formula & system & theory & remark & binding energy (positive if bound) relative to 2 separate atoms of interstitial H 4.3 Å into the β-Ga2O3 (Fermi level at the VBM of β-Ga2O3) [eV] & binding energy (positive if bound) relative to 2 separate atoms of interstitial H 4.3 Å into the β-Ga2O3 (Fermi level at mid-gap of β-Ga2O3) [eV] \\
\hline
complex of one oxygen vacancy and 2 hydrogen atoms near the interface of amorphous Al₂O₃ with the β-Ga₂O₃(-201) substrate & at a depth of 0.7 Å in amorphous Al₂O₃ from interface 2 & HSE06 & one site in one model; a lower structure may be missing; the passivant doesn't stay bonded at the defect; its depth differs with its charge; not checked against measurements & 0.11 & 0.11 \\